r2SCAN+rVV10 run on rubidium metaarsenite in Pbcm finished: modulus of rigidity = 15 GPa, elastic modulus = 37 GPa
DD-RSH-CAM with spin-orbit coupling run on BeZnSn2As4 in I-4 finished: computed band gap Eg = 1.11 eV
r2SCAN run on Na2HgGeSe4 in I-4 finished: crystallographic density Dx = 4.56 g/cm3, decomposition energy (negative if stable) = 24 meV/atom, E_coh = 2.79 eV per atom
r2SCAN+rVV10 run on TlLaSe2 in R-3m, (0001)-oriented surface (remark: may be polar) finished: surface energy σ = 0.80 J m-2
isotropic Eliashberg theory in PBEsol run on ZrTaN in P4/nmm finished: Tc (isotropic Migdal–Eliashberg) = 1.0 K
r2SCAN run on CeFe2Al10 in Cmcm finished: volume per atom = 15.6 A^3/atom
r2SCAN run on Rh3In2Sn2 in R-3m finished: formation enthalpy = -0.47 eV per atom
r2SCAN run on cordierite (Mg2Al4Si5O18) finished: crystallographic density Dx = 2.50 g/cm3, decomposition energy (negative if stable) = 0 meV/atom, E_coh = 6.32 eV per atom [experiment: density = 2.505 g/cm³ (lo-cordierite, orthorhombic, 298 K)]
r2SCAN run on ordered In0.5Ga0.5As0.5P0.5 in R3m finished: modulus of rigidity = 39 GPa, elastic modulus = 97 GPa
an optimally tuned hybrid (PBE-based) run on Al2SiTe in I-42d finished: tuned SR EXX fraction = 23.6 %, position variance ⟨r²⟩ − ⟨r⟩² of the tuning Wannier function = 3.99 Å²
diffusion Monte Carlo on cohesion (with LDA's fixed nodes) run on CsSe4 in P2_1/c finished: diffusion Monte Carlo cohesive energy = 2.617 eV per atom
r2SCAN run on Sc5Ru4Pb in R-3m finished: crystallographic density Dx = 7.89 g/cm3, decomposition energy (negative if stable) = 17 meV/atom, E_coh = 5.37 eV per atom, Fermi-level density of states = 0.64 per eV per atom